Computed values

- defect chalcopyrite HgGa2Te4: r²SCANh mean atomic volume 33 Å3/atom